Compound & Space group & Case & Method & Remark & ω$_{max}$(Γ) [cm⁻¹] \\
\hline
NiRhW$_6$ & Pm$\bar{3}$, no. 200 & - & GGA-PBEsol & without LO-TO splitting & 270 \\
Ir4ErSr & F-43m & - & PET-OMat-S (machine-learned potential) & without LO-TO splitting & 201 \\
ordered CdS$_{0.25}$Se$_{0.75}$ & Pmn2$_1$, no. 31 & - & HSE & without LO-TO splitting & 265 \\
Cd$_2$GeO$_4$ & I$\bar{4}$2m, no. 121 & - & r²SCAN & without LO-TO splitting & 749 \\
CoNi$_3$ & I4/mmm, no. 139 & - & GGA-PBEsol & without LO-TO splitting & 288 \\
C$_4$HfSiV$_2$ & P3m1, no. 156 & - & r²SCAN & without LO-TO splitting & 710 \\
S$_2$Se$_2$Sn$_3$Te$_2$ & P3m1, no. 156 & in the unit cell of Pt$_3$S$_2$Se$_2$Te$_2$ & rVV10 & without LO-TO splitting & 271 \\
Fe$_2$GaV & Fm$\bar{3}$m, no. 225 & -1.5% biaxial strain parallel to (001) & GGA-PBEsol & without LO-TO splitting & 321 \\
ScCa2BiO6 & R3 & +2.25% shear strain between [0001] and [11-20] & GGA-PBEsol & without LO-TO splitting & 654 \\
C$_2$In$_2$TiV$_3$ & P3m1, no. 156 & - & PET-MAD-S 1.6 (machine-learned potential) & without LO-TO splitting & 659 \\
CMgScSnTi & Pmmm, no. 47 & - & r²SCAN & without LO-TO splitting & 606 \\
AuNiTi$_2$ & P4mm, no. 99 & +2.4% biaxial strain parallel to (100) & r²SCAN & without LO-TO splitting & 289 \\